Crystal & Space group & System & Functional & Remark & Hole mass (harmonic mean over directions) [m_e] \\
\hline
monoclinic SrC$_{2}$N$_{2}$Se$_{2}$ & C2/c & using the SrC$_{2}$N$_{2}$S$_{2}$ cell parameters & PBEsol & - & 1.318 \\
monoclinic ordered Si$_{0.75}$Ge$_{0.25}$O$_{2}$ & C2 & applied [010]–[001] shear of +3.38% & WC & - & 2.499 \\
hexagonal GaLuO$_{3}$ & P6$_{3}$/mmc & applied [0001]–[11-20] shear of +2.25% & PBEsol & - & 1.127 \\
rhombohedral ordered LiTa$_{0.5}$Nb$_{0.5}$O$_{3}$ & R3 & - & LDA & doubtful & 3.056 \\
monoclinic ordered CdScIn$_{0.5}$Ga$_{0.5}$O$_{4}$ & C2/m & -3% biaxial strain parallel to (010) & rev-vdW-DF2 & - & 1.403 \\
NaCdBO3 & C2/c & on the lattice of NaMgBO3 & PBEsol & - & 1.305 \\
InF3 & Pm-3m & - & PBEsol & doubtful & 3.007 \\
trigonal Ga$_{2}$InScO$_{6}$ & P-3m1 & - & LDA & - & 2.058 \\